Computed values

## rubidium gold selenide (RbAu3Se2) [P-3m1], uniaxial strain ∥ [0001]: +0.75%
DFT (PBE) results
mean transverse strain ε_trans: -0.216 %

## vanadium tungsten nitride (V2W3N5) [P-6m2], uniaxial strain ∥ [0001]: -1.2%
DFT (PBE) results
mean transverse strain ε_trans: 0.304 %

## TaNbN2 [P-6m2], +2.4% uniaxial strain along [1-100]
DFT (PBE) results
mean transverse strain ε_trans: -0.478 %

## strontium aluminum silicide (SrAl2Si2) [P-3m1], uniaxial strain ∥ [0001]: +2%
DFT (PBEsol) results
mean transverse strain ε_trans: -0.328 %

## GaInNSb [R3m], uniaxial strain ∥ [0001]: -2.4%
DFT (PBEsol) results
mean transverse strain ε_trans: 0.690 %

## MoTi2CN2 [P-3m1], uniaxial strain ∥ [1-100]: +0.8%
DFT (r2SCAN) results
mean transverse strain ε_trans: -0.204 %

## beta-Cu2HgI4 [I-42m], +2.4% uniaxial strain along [110]
DFT (PBE) results
mean transverse strain ε_trans: -0.583 %

## CuPt-type Ga2AsSb, uniaxial strain ∥ [0001]: -0.5%
DFT (PBEsol) results
mean transverse strain ε_trans: 0.106 %

## hafnium zirconium nitride (HfZr4N5) [I4/m], uniaxial strain ∥ [001]: -0.5%
DFT (PBEsol) results
mean transverse strain ε_trans: 0.072 %

## CuPt-type GaInP2, uniaxial strain ∥ [0001]: +1.5%
DFT (PBEsol) results
mean transverse strain ε_trans: -0.323 %

## Sc2Ge2Te5 [P-3m1], +3% uniaxial strain along [1-100]
rev-vdW-DF2 results
mean transverse strain ε_trans: -0.719 %

## W2GeSi3 [I41md], +2% uniaxial strain along [001]
DFT (r2SCAN) results
mean transverse strain ε_trans: -0.342 %

## GeSiS4 [I-4], uniaxial strain ∥ [001]: +1.5%
DFT (PBE) results
mean transverse strain ε_trans: -0.753 %

## K2PtC2 [P-3m1], +3% uniaxial strain along [11-20]
DFT (r2SCAN) results
mean transverse strain ε_trans: -0.774 %

## titanium rhenium germanide (TiReGe) [P-62m], uniaxial strain ∥ [11-20]: +1%
DFT (r2SCAN) results
mean transverse strain ε_trans: -0.317 %

## α-Si3N4 [P31c], uniaxial strain ∥ [11-20]: -0.8%
DFT (PBE) results
mean transverse strain ε_trans: 0.184 %

## TiNbRu2 intermetallic [P4/mmm], uniaxial strain ∥ [110]: -1.5%
DFT (PBEsol) results
mean transverse strain ε_trans: 0.539 %

## strontium hafnium niobium oxide (Sr2HfNbO6) [P4/mmm], uniaxial strain ∥ [001]: +2.25%
DFT (PBE) results
mean transverse strain ε_trans: -0.422 %

## wurtzite InN, uniaxial strain ∥ [0001]: +0.8%
DFT (PBEsol) results
mean transverse strain ε_trans: -0.217 %

## 8H-SiC [P63mc], uniaxial strain ∥ [11-20]: -1.5%
DFT (PBE) results
mean transverse strain ε_trans: 0.213 %

## Ge3Si11 [R3m], uniaxial strain ∥ [0001]: -0.5%
DFT (PBEsol) results
mean transverse strain ε_trans: 0.092 %

## WNbSe2Te2 [P3m1], uniaxial strain ∥ [1-100]: +1.2%
rev-vdW-DF2 results
mean transverse strain ε_trans: -0.256 %

## aluminum titanium carbide (Al4TiC4) [P-3m1], uniaxial strain ∥ [1-100]: +2%
DFT (PBE) results
mean transverse strain ε_trans: -0.492 %

## Co5Pd intermetallic [P-3m1], uniaxial strain ∥ [1-100]: -2.4%
DFT (PBEsol) results
mean transverse strain ε_trans: 0.752 %